Calculated properties

- zinc-blende GaP in F-43m, O on P's site next to Si on Ga's site, charge +1, spin 1/2, about Cs symmetry, nucleus: P with 4 Ga at 2.33 to 2.37 Å, 2.33 Å from the atom with the most spin, mean of 2 alike: HSE06 (remark: this charge is never the stable one; the isotropic part lacks core polarization) ³¹P Fermi contact hyperfine constant 48.3 MHz, axial hyperfine parameter b of phosphorus-31 (with A∥ = a + 2b) 10.4 MHz